We ran HSE06 on Be3N2 (space group P63/mmc, no. 194) (+2.4% biaxial strain in the (0001) plane) and found that its perpendicular strain ε⊥ along the (0001) normal is -0.823 %.
When C2SiZr (space group P3m1, no. 156) (-2.4% biaxial strain in the (0001) plane) is calculated with r2SCAN, the perpendicular strain ε⊥ along the (0001) normal is 2.225 %.